DFT results

[MACE-MPA-0 (machine-learned potential)] monoclinic Li5PO5 (C2/m): bulk modulus K = 98 GPa
[MACE-MPA-0 (machine-learned potential)] BePb2SnTe4 (P2/m): bulk modulus K = 31 GPa